First-principles data

r²SCAN run on intermetallic CuAl₇ (Fm3̄m) finished: density of states N(E) averaged over approximately E_F ± 0.2 eV = 0.285 states/eV per atom
optB88-vdW run on intermetallic PdAuAgIn₂ (P3m1) finished: density of states N(E) averaged over approximately E_F ± 0.2 eV = 0.394 states/eV per atom
r²SCAN run on Zr3Zn2In (P4/mmm) finished: density of states N(E) averaged over approximately E_F ± 0.2 eV = 0.812 states/eV per atom
PBEsol run on intermetallic Ti₃Ag₄ (I4/mmm) finished: B_0 = 134 GPa
HSE06 run on PbHg3ZnS5 (R3m) finished: electron band mass = 0.14 m_0
vdW-DF3-opt1 run on lithium thallium iodide Li₂TlI₃ (P4̄m2), at 2 GPa finished: calculated band gap = 2.50 eV
r2SCAN+rVV10 run on Heusler TaNi₂Al finished: atomic volume = 13.0 Å^3/atom
HSE06 run on La2LiCuSi2 (P-6m2) finished: B_0 = 71 GPa